{"compound": "RuTa₁₅", "space_group": "Pm3̄m", "method": "r²SCAN", "average DOS within approximately ±0.4 eV of the Fermi level [states/eV per atom]": 1.133}
{"compound": "Ga₅Sr₆N", "space_group": "R3̄c", "method": "HSE", "average DOS within approximately ±0.4 eV of the Fermi level [states/eV per atom]": 0.379}
{"compound": "MgCoB", "space_group": "P4/nmm", "system": "neutral Co vacancy, 24-atom cell", "method": "r²SCAN", "average DOS within approximately ±0.4 eV of the Fermi level [states/eV per atom]": 0.300}
{"compound": "MoNb₂TaC₂", "space_group": "P3m1", "method": "HSEsol", "average DOS within approximately ±0.4 eV of the Fermi level [states/eV per atom]": 0.279}
{"compound": "ordered Hf₀.₂Ti₀.₈C", "space_group": "I4/m", "system": "substitutional Sc impurity at the Ti site, 1/12 substitution", "method": "r²SCAN", "average DOS within approximately ±0.4 eV of the Fermi level [states/eV per atom]": 0.156}
{"compound": "scandium monoselenide", "space_group": "P6₃/mmc", "system": "neutral O in an interstitial position, 36-atom host supercell", "method": "r²SCAN", "average DOS within approximately ±0.4 eV of the Fermi level [states/eV per atom]": 0.557}
{"compound": "Ti₆Ba₂O₁₃", "space_group": "C2/m", "system": "substitutional La impurity at the Ti site (site 3 of 3), 1/12 substitution", "method": "GGA-PBEsol", "average DOS within approximately ±0.4 eV of the Fermi level [states/eV per atom]": 0.277}
{"compound": "Ga₄InAu₃Ca₂", "space_group": "P4̄m2", "system": "substitutional Al impurity at the In site, 1/4 substitution", "method": "r2SCAN+SOC", "remark": "doubtful", "average DOS within approximately ±0.4 eV of the Fermi level [states/eV per atom]": 0.363}
{"compound": "Sn3Si5C6Ge2", "space_group": "P1", "system": "Sb substituting for Si (site 5 of 5), 1 in 10", "method": "r²SCAN", "remark": "doubtful: the cells may differ in a second way, such as a distortion that only some of them made, so their differences needn't come from the stated change", "average DOS within approximately ±0.4 eV of the Fermi level [states/eV per atom]": 0.135}
{"compound": "V₂W₂S₅Te₃", "space_group": "P3m1", "system": "neutral Cu in an interstitial position, 36-atom host supercell", "method": "rVV10", "average DOS within approximately ±0.4 eV of the Fermi level [states/eV per atom]": 0.412, "spin polarisation near the Fermi level [%]": -21.33, "net μ_spin per cell [Bohr magnetons]": 3.445, "maximum site-projected spin moment [Bohr magnetons]": 0.627}
{"compound": "RhSb₃S₈", "space_group": "R3̄m", "method": "HSE06+D3(BJ)", "average DOS within approximately ±0.4 eV of the Fermi level [states/eV per atom]": 0.332}
{"compound": "Cu₂AgNi", "space_group": "P4/mmm", "method": "AM05", "average DOS within approximately ±0.4 eV of the Fermi level [states/eV per atom]": 0.721}
{"compound": "AlNb₉B₁₇", "space_group": "Cm", "system": "middle pair", "method": "r2SCAN+D3(BJ)", "average DOS within approximately ±0.4 eV of the Fermi level [states/eV per atom]": 0.336}
{"compound": "PdNiGe", "space_group": "P4/nmm", "method": "r²SCAN", "average DOS within approximately ±0.4 eV of the Fermi level [states/eV per atom]": 0.219}
{"compound": "Pd₅YSi", "space_group": "P4/mmm", "system": "substitutional Au impurity at the Pd site (12-fold site), 1/20 substitution", "method": "GGA-PBEsol", "average DOS within approximately ±0.4 eV of the Fermi level [states/eV per atom]": 0.180}
{"compound": "Al₃Pt₂Ru₂Ti", "space_group": "P4mm", "method": "r2SCAN-L", "average DOS within approximately ±0.4 eV of the Fermi level [states/eV per atom]": 0.344}
{"compound": "Cu₄AuZr", "space_group": "F4̄3m", "system": "neutral Au vacancy defect, 24-atom host supercell", "method": "WC", "average DOS within approximately ±0.4 eV of the Fermi level [states/eV per atom]": 0.487}
{"compound": "Zn₃AuBa₂", "space_group": "Fmmm", "system": "substitutional Cd impurity at the Au site, 1/4 substitution", "method": "r2SCAN+SOC", "average DOS within approximately ±0.4 eV of the Fermi level [states/eV per atom]": 0.705}
{"compound": "Pd₂B", "space_group": "Pnnm", "method": "HSE", "average DOS within approximately ±0.4 eV of the Fermi level [states/eV per atom]": 0.207}
{"compound": "SnSc₂Mg", "space_group": "P4/mmm", "method": "DFT-LDA", "average DOS within approximately ±0.4 eV of the Fermi level [states/eV per atom]": 0.954}
{"compound": "LaPdGeN", "space_group": "P4/nmm", "system": "O substituting for N, 1 in 8", "method": "rMS-RPBEl", "average DOS within approximately ±0.4 eV of the Fermi level [states/eV per atom]": 0.380}
{"compound": "Al₃SrSi", "space_group": "I4mm", "method": "DFT-LDA", "average DOS within approximately ±0.4 eV of the Fermi level [states/eV per atom]": 0.414}
{"compound": "GaNi₄Sc", "space_group": "F4̄3m", "method": "r²SCAN", "average DOS within approximately ±0.4 eV of the Fermi level [states/eV per atom]": 0.730}
{"compound": "NiIr₂Sc₃", "space_group": "P3̄m1", "method": "HSE12", "average DOS within approximately ±0.4 eV of the Fermi level [states/eV per atom]": 0.354}